Simulation summary

crystal  theory  Δz of Hf from the topmost clean-surface atoms (positive outward) [Å]  shift of Hf from its lattice site [Å]  closest hafnium–ruthenium contact distance [Å]  closest hafnium–aluminum contact distance [Å]  Bader charge of the hafnium atom [e]  largest host-lattice atomic displacement u_max [Å]
Hf_Al defect 2.1 Å beneath the Al/Ru-terminated (110) surface of RuAl  rev-vdW-DF2  -2.05  0.07  2.65  2.98  1.42  0.15